Computed values

With RPBE, we obtain for diffusion of the interstitial N in bulk NiSi2 (remark: the same calculation in r2SCAN missed its lab check) a migration energy (Em) of 0.33 eV.
Calculations on an As–Mn defect pair (As_N–Mn_Ga) in GaN (gallium mononitride) (charge +2, spin 1, about C3v symmetry, nucleus: Ga with 4 N at 1.94 to 1.98 Å, 4.75 Å from the atom with the most spin) with PBEsol on HSE06 geometries yield a CQ(⁶⁹Ga) of 12.5 MHz and a spin density integrated over the atom's Voronoi cell of 0.000 electrons.
With optB86b-vdW, we obtain for a 5-layer stack of BN in Ab Bc Ca Ab Bc stacking (stacking sequence read from the bottom up, capital letters denote anions) (remark: not checked against measurements; this method probably binds layers somewhat too strongly) a binding energy per interface between layers of 25.52 meV/Å².
Calculations on an O atom (bonded to 2 In; to 3 In without the defect; 1.92 Å from the defect) at an O vacancy with one H 3.6 Å away (charge -1; as H on metal; the missing O was bonded to 3 In; the metals nearest to the vacant site are Ga at 1.7 Å, In at 1.7 Å, In at 2.3 Å, In at 3.1 Å and In at 3.1 Å) in a-InGaZnO (In:Ga:Zn = 3:1:1) with r²SCAN (remark: such values missed their lab check; a learned potential made the glass; it may ionize in a larger cell; metals trap two of the electrons, and in HSE06 such forms are almost never as stable as charge +1) yield an oxygen-17 quadrupolar coupling C_Q of 4.72 MHz and an electric-field-gradient (EFG) asymmetry η of 0.77.
With ωB97M-V//ωB97X-D3(BJ), we obtain for the reactant complex of the gas-phase abstraction Zn(C2H5)2 + O → Zn(C2H4)(C2H5) + OH (triplet) (remark: not checked against measurements) a ΔH(298 K) relative to separated reactants of -116.4 kJ mol⁻¹.
With optB88-vdW//rev-vdW-DF2, we obtain for the reaction CoCp2(g) + 10/3 SiH2Cl2(g) → CoSi2(s) + 2/3 CpH(g) + 4/3 SiHCl3(g) + 10/3 C2H2(g) + H2(g) + 8/3 HCl(g) (remark: this method missed its lab check, putting depositions too far uphill) an electronic contribution to the reaction energy of 7.09 eV, a ΔrG at 200 °C, pi = 1 bar for every gas of 3.65 eV, a ΔrG at 300 °C, pi = 1 bar for every gas of 3.00 eV and a ΔrG at 400 °C, pi = 1 bar for every gas of 2.35 eV.
With r²SCAN, we obtain for a N–Sr defect pair (N_O–Sr_Hf) in monoclinic hafnium(IV) oxide (minimum-energy configuration at every charge state) (remark: the supercell may bias an open shell's anisotropy; not checked against measurements) a ∂E^f/∂ε_biax, (001) plane, tensile ε > 0, q = +2, EF = VBM of -199 meV/% and a ∂E_form/∂ε for [100] uniaxial loading with free lateral relaxation, tensile strain positive, charge +2, Fermi energy at the VBM of -29 meV/%.
With r2SCAN+rVV10 on r2SCAN geometries, we obtain for decohesion at a (100) layer of interstitial hydrogen atoms in Ga₂O₃ (gallium sesquioxide) (C2/m) (β-Ga2O3-type, lattice b < c < a, β = 104°, H at 11.29/nm² or 2 per primitive surface cell, charge-neutral, 1.83 Å gap at the cut, O-terminated top and bottom) (remark: not checked against measurements; the guests' form in the crystal is probably only metastable) a change in work of separation per H solute atom vs. the undoped crystal, without surface relaxation of -0.36 eV, a peak cohesive stress in unrelaxed cleavage, approximated by the stress at r2SCAN's peak-stress opening of 11.2 GPa and a relative shift of the maximum traction from the pure-crystal value, estimated at the opening of maximum traction in r2SCAN of -36.2 %.
Calculations on SiH₃CH₃ on the Si-terminated RhSi(011) surface (MnP type, axes b < a < c) with a precoverage of 8.8 Cl per nm² (cell cross-section 1.58 nm^2) with r2SCAN+rVV10//rev-vdW-DF2 (remark: the same calculation in rev-vdW-DF2 missed its lab check on clean surfaces; a pose with a barely broken bond is lower; an adsorbed state may be short-lived) yield a surface binding energy of the adsorbate, Eb (negative if bound) of -0.26 eV.
Calculations on an ordered monolayer of the phosphonic acid C6H7O3P (R-PO(OH)2 → RPO3* + H2, R = phenyl) on Ag(111) (clean surface) with optB88-vdW on rev-vdW-DF2 geometries (remark: not checked against measurements; a small difference, which magnifies errors) yield a reaction energy per additional molecule as coverage goes from 3.47 to 3.97 nm⁻² (negative if favourable) of 1.5 eV and a reaction energy per additional molecule as coverage goes from 3.97 to 4.63 nm⁻² (negative if favourable) of -0.2 eV.
With r²SCAN, we obtain for the (01-12) facet of Y (yttrium) (P6₃/mmc) (slab thickness 17.0 Å, relaxed 1×1 surface cell, interlayer spacing at the cut 1.42 Å, Y at a depth of 2.12 Å from the outermost atom) (remark: a lower, probably false magnetic state was set aside) a vertical shift from the bulk lattice site (positive towards the vacuum) of -0.17 Å, a displacement parallel to the surface from the ideal bulk site of 0.03 Å and a nearest-neighbour Y-Y distance of 3.476 Å.
With LAK ΔSCF on r2SCAN geometries, we obtain for a Ga atom (with a share of the trapped electrons; neighbours O at 1.88, 1.89 and 1.93 Å; nearest metal Ga at 2.56 Å; 1.65 Å from the defect) at an O vacancy (charge 0; the missing O was bonded to 2 Ga and 1 Zn; nearest metals Ga at 1.4 Å, Ga at 1.6 Å, Zn at 2.4 Å, Ga at 3.1 Å and Ga at 3.3 Å) in non-crystalline Ga-Zn oxide of metal composition Ga:Zn = 2:1 (remark: not checked against measurements; a learned potential made the glass) a Ga 2p binding energy relative to the average for gallium in the defect-free film of -0.38 eV.